Simulation summary

formula	symmetry	case	theory	surface energy γ [J/m^2]
Y2N	R-3m	(10-17) surface	r²SCAN+rVV10	1.28